{"compound": "isolated system of one neutral lanthanum atom and one neutral lead atom", "system": "lowest electronic state found, relative to the separated-atom limit", "method": "scalar-relativistic PBE0", "remark": "not checked against measurements", "interatomic potential energy U(r) at r = 0.4 Å [eV]": 9607.4, "interatomic potential energy U(r) at r = 0.45 Å [eV]": 6762.4, "interatomic potential energy U(r) at r = 0.5 Å [eV]": 4912.5, "interatomic potential energy U(r) at r = 0.6 Å [eV]": 2706.4, "interatomic potential energy U(r) at r = 0.7 Å [eV]": 1569.5, "interatomic potential energy U(r) at r = 0.8 Å [eV]": 959.7}
{"compound": "OH-terminated amorphous InGaZnO4 (6.9 OH nm⁻²)", "system": "band of the torsion of OH bonded to Ga (one mode per cell) at the reacting site before the step O-H* + Si(OEt)4 → O-Si(OEt)3* + EtOH, lateral cell size 1.2 nm²", "method": "r2SCAN+rVV10", "remark": "not checked against measurements; one small patch, and a learned potential made the glass", "per-cell infrared absorption intensity for light polarized normal to the surface [km/mol]": 29}
{"compound": "amorphous GaZnO_x (Ga/Zn = 5/1)", "system": "O atom (bonded to 2 Ga and 1 Zn; 3.30 Å from the defect) at interstitial H (charge -1; as a hydroxyl; nearest metals Ga at 2.4 Å, Ga at 2.6 Å, Zn at 2.7 Å, Ga at 3.0 Å and Ga at 3.2 Å)", "method": "HSE06 on r2SCAN geometries", "remark": "such values missed their lab check; a learned potential made the glass; metals trap two of the electrons; includes a lasting rearrangement of the glass", "C_Q(¹⁷O) [MHz]": 5.52}
{"compound": "nickel monosilicide", "space_group": "Pnma, No. 62", "system": "boron hopping between interstitial positions, top of the in-plane migration barrier, (001) plane, B in a 2Ni+3Si environment, host Si off-lattice", "method": "r2SCAN", "Bader charge on B [e]": -0.88, "QTAIM atomic basin volume of B [Å³]": 10.2}
{"compound": "O-transfer step from adsorbed CCHCHCO to the Pt(111) surface, CCHCHCO* → CCHCHC* + O*", "method": "harmonic transition-state theory on optB88-vdW//rev-vdW-DF2", "remark": "the same calculation in rev-vdW-DF2 missed its lab check on barriers", "log10 of the forward rate coefficient in s⁻¹ at 200 °C": -14.0, "log10 of the forward rate coefficient in s⁻¹ at 300 °C": -9.4, "log10 of the forward rate coefficient in s⁻¹ at 400 °C": -6.2, "lg(k_rev/s⁻¹) at 300 °C, site-normalised, unit coverages": 0.5}
{"compound": "pristine Ta(110)", "system": "ordered monolayer of the carboxylic acid C12H25NO2 (R-COOH → RCOO* + ½ H2, R = 11-aminoundecyl), 3.72 molecules per square nanometre, with 2 in the computational cell", "method": "rev-vdW-DF2", "remark": "this kind of calculation missed its lab check; such changes were mostly too negative; a carboxylate has bent over, and binds through its carbon too", "work function change upon coating [eV]": -1.33}
{"compound": "bare W(100)", "system": "one impact of a neutral 25 eV He atom, incident along the normal, on a line that passes 1.86 Å from W at the top and 1.99 Å from W at the top, slab at 0 K, depths below the host's highest atom, negative above it", "method": "r2SCAN molecular dynamics", "remark": "one trajectory, not a mean", "kinetic energy (KE) of the bombarding particle after 12.4 fs [eV]": 11.77, "kinetic energy (KE) of the bombarding particle after 14.9 fs [eV]": 17.08, "kinetic energy (KE) of the bombarding particle after 28.4 fs [eV]": 0.72, "kinetic energy (KE) of the bombarding particle after 50.9 fs [eV]": 11.17, "kinetic energy (KE) of the bombarding particle after 125.9 fs [eV]": 2.29, "kinetic energy (KE) of the bombarding particle after 276.3 fs [eV]": 0.95}
{"compound": "hexafluoroacetylacetone (enol) adsorbed on Si(100)-(2×1), with one NH2 and one H on each dimer, and every NH2 on the same side of the row", "system": "0.85 intact molecules per nm²", "method": "r2SCAN+rVV10", "remark": "at best metastable, as a reacted form is lower in r2SCAN+rVV10", "shortest hydrogen bond donated by surface N-H groups, H···O distance [angstrom]": 2.15, "largest C-F bond length change upon adsorption [angstrom]": 0.010}
{"compound": "Ir-Al compound IrAl", "space_group": "Pm-3m, No. 221", "system": "vacancy-mediated silicon diffusion, Ir-site substitutional–vacancy pair, vacancy also on the Ir site", "method": "PBEsol on r2SCAN geometries", "remark": "not checked against measurements", "solute–vacancy binding enthalpy at 0 K (positive when the pair is bound) [eV]": 0.08}
{"compound": "SiO2(101) surface in the α-cristobalite phase with a silanol number of 4.9 OH/nm² (single silanols)", "system": "etch step (*O)SiF3 + HCl(g) + H2O(g) → *OH + H2O(g) + SiClF3(g) (HCl breaking the last Si-O back bond, with H2O as the proton's relay; once the site has reacted with 2 HF), periodic slab with a lateral area of 1.63 nm²", "method": "HSE06-D3(BJ)//r2SCAN+rVV10 with a ωB97M-V cluster correction", "remark": "not checked against measurements", "E_rxn (non-interacting products minus non-interacting reactants) [eV]": 0.59, "ΔE_rxn from isolated reactants to adsorbed products (before desorption) [eV]": -0.28, "total desorption energy of the two gaseous products [eV]": 0.86}
{"compound": "the reaction Rh(CH2CHCH2)(CO)* → Rh(CO)* + CH2CHCH2* on Al/Rh-terminated RhAl(110) precovered with 4.9 AlCl per nm²", "system": "1.01 nm² cell", "method": "harmonic transition-state theory on rev-vdW-DF2", "remark": "this method missed its lab check on clean surfaces' barriers; an adsorbed state may be short-lived", "log10 of the forward rate coefficient in s⁻¹ at 200 °C": 7.6, "log10 of the forward rate coefficient in s⁻¹ at 300 °C": 8.6, "log10 of the forward rate coefficient in s⁻¹ at 400 °C": 9.3}
{"compound": "one H atom on free-standing monolayer 1H-WSe2 with one Se vacancy in the upper face", "method": "r2SCAN+rVV10", "remark": "the highest hop lies on one face, not in the crossing", "zero-point correction to the barrier to pass through the sheet from where it lands (from above) [eV]": -0.01}
{"compound": "β-Si3N4(0001) with 6.0 NH2 and 6.0 NH per nm²", "system": "band of the rock of NH2 bonded to Si (the lower in wavenumber of 2 such; one mode per cell) at the reacting site after the step N-H* + HfI4 → N-HfI3* + HI, 1.5 nm² cell", "method": "rev-vdW-DF2", "remark": "not checked against measurements; the product may have lower forms", "per-cell infrared absorption intensity for light polarized normal to the surface [km/mol]": 4.3}
{"compound": "N substituting for O near the a-HfO2/a-InGa3Zn2O8 interface", "system": "0.6 Å into the a-InGa3Zn2O8 from interface 1", "method": "r2SCAN", "remark": "one site in one model; shallow levels aren't counted; includes a wider rearrangement of the stack; a more oxidized form may be more stable", "equilibrium trap charge state with E_F at E_v of a-InGa3Zn2O8 [e]": 5, "stable charge state with the Fermi level at the conduction band minimum of a-InGa3Zn2O8 [e]": 2}
{"compound": "amorphous In-Ga oxide (In:Ga = 3:1)", "system": "Ga atom (with a share of the trapped electrons; neighbours O at 1.84, 1.94 and 1.95 Å; nearest metal Ga at 2.56 Å; 1.67 Å from the defect) at an O vacancy (charge 0; the missing O was bonded to 2 In and 2 Ga; nearest metals Ga at 1.5 Å, Ga at 1.7 Å, In at 2.5 Å, In at 2.7 Å and In at 3.6 Å)", "method": "r2SCAN", "remark": "such values missed their lab check; a learned potential made the glass", "C_Q(⁷¹Ga) [MHz]": -18.9, "η_Q": 0.76}
{"compound": "reaction AlH3(N(CH3)3)* → AlH3* + N(CH3)3* on Al-terminated θ-CuAl2(001) precovered with 21.9 Cu per nm²", "system": "simulation cell of 1.46 nm² in the surface plane", "method": "rev-vdW-DF2", "remark": "the layer has a lower arrangement that the search missed; the surface itself rearranges; counts from the reactant's rearranged layer; the layer is metastable", "Al–N distance in the transition state, breaking bond [angstrom]": 3.03, "absolute value of the transition-state imaginary frequency, frozen slab [cm-1]": 68, "net atomic Bader charges summed over the adsorbate in the transition state [e]": 0.25, "zero-point vibrational energy correction to the forward reaction barrier [eV]": -0.07}
{"compound": "hydroxylated wurtzite ZnO(0001), with 5.6 bridging OH per nm²", "system": "surface Zn atom (bonded to H and 3 O; 1.4 Å below the adsorbate-free surface's top heavy atom) beside intact adsorbed trisilylamine, coverage 0.92 per nm²", "method": "r2SCAN+rVV10", "remark": "the slab has an unscreened polarization field; at best metastable, as a reacted form is lower; a bond of the surface opens", "Zn-H bond distance [angstrom]": 1.74, "smallest bond length d(Zn–O) [angstrom]": 1.92, "distance from Zn to its farthest bonded O neighbor [angstrom]": 1.96}
{"compound": "gas-phase ligand-exchange intermediate (reactants TiH3Cl + BH3, products TiH4 + BH2Cl)", "system": "spin multiplicity 1, containing both the breaking and the forming bonds", "method": "ωB97M-V//ωB97X-D3(BJ)", "remark": "not checked against measurements", "enthalpy relative to the separated reactants at 298 K [kJ/mol]": -81.3}
{"compound": "zinc-blende aluminum monophosphide", "space_group": "F-43m, No. 216", "system": "phosphorus-site iodine", "method": "DD-RSH-CAM", "remark": "a further charge may be stable", "highest stable defect charge state [e]": 2, "lower end of the stable charge-state range [e]": 0.00}
{"compound": "alpha-Al2O3", "space_group": "R-3c", "system": "interstitial Ir, charge +3, atom: Al with 6 O at 1.85 to 1.94 Å, 1 Ir at 2.26 Å and 1 Al at 2.29 Å, part of the defect", "method": "r2SCAN ΔSCF", "remark": "such values missed their lab check, which had only other elements; metastable, as the same atoms form a lower defect", "change in aluminum 2p binding energy from its perfect-crystal value [eV]": 1.55, "initial-state component of the aluminum 2p XPS chemical shift, referenced to the defect-free host [eV]": 1.88, "final-state term of the Al 2p CLS (referenced to the defect-free bulk) [eV]": -0.33}
{"compound": "amorphous InGaO_x (In/Ga = 1/2)", "system": "O atom (bonded to 3 Ga; 2.76 Å from the defect) at an O vacancy holding one H (charge -1; as H on metal; the missing O was bonded to 2 In and 2 Ga; nearest metals In at 1.8 Å, Ga at 2.0 Å, In at 2.1 Å, Ga at 2.5 Å and Ga at 3.7 Å)", "method": "r2SCAN", "remark": "such values missed their lab check; a learned potential made the glass; metals trap two of the electrons, and in HSE06 such forms are almost never as stable as charge +1", "C_Q(¹⁷O) [MHz]": 3.71, "η_Q": 0.85}
{"compound": "amorphous 1:4:1 indium-gallium-zinc oxide", "system": "Ga atom (neighbours O at 1.94, 1.95, 1.99, 2.13 and 2.14 Å; H at 1.66 Å; nearest metal Zn at 2.63 Å; 1.66 Å from the defect) at an O vacancy holding two H (charge 0; as two H on metals; the missing O was bonded to 3 Ga and 1 Zn; nearest metals Ga at 1.7 Å, Ga at 2.0 Å, Ga at 2.4 Å, Zn at 2.7 Å and Ga at 3.5 Å)", "method": "r2SCAN", "remark": "not checked against measurements; a learned potential made the glass; with the core hole its sign may differ", "initial-state Ga 1s core-level binding energy shift relative to the Ga average in the defect-free film [eV]": -0.17, "defect-induced initial-state shift in the Ga 1s binding energy of the same atom [eV]": -0.20}
{"compound": "amorphous CaMgSi2O6", "system": "reaction Mg-O + NH3 → Mg-NH2 + H-O of one molecule with one Mg-O bond, at one 1.96 Å bond picked as typical, with the attacked Mg bonded to 4 O, and the leaving O to 1 Si, 1 Mg and 1 Ca at angles of 104° and 127° to the bond", "method": "PBE0-D3(BJ) on r2SCAN+rVV10 geometries", "remark": "a learned potential made the glass", "theoretical E_g (Γ point, unreacted cell without the molecule) [eV]": 6.39, "theoretical band gap E_g of the simulation cell (Γ point, pre-reactive complex) [eV]": 6.44}
{"compound": "zinc-blende gallium monoarsenide", "space_group": "F-43m, No. 216", "system": "gallium-site silicon complexed with gallium-site copper, charge -1, atom: As with 1 Cu at 2.37 Å, 1 Si at 2.37 Å and 2 Ga at 2.46 Å, 2.4 Å from the defect", "method": "r2SCAN ΔSCF", "remark": "such values missed their lab check; one k-point can split like atoms by about 0.3 eV", "change in arsenic 3d binding energy from its perfect-crystal value [eV]": -0.29, "initial-state component of the arsenic 3d XPS chemical shift, referenced to the defect-free host [eV]": -0.32, "final-state term of the As 3d CLS (referenced to the defect-free bulk) [eV]": 0.03}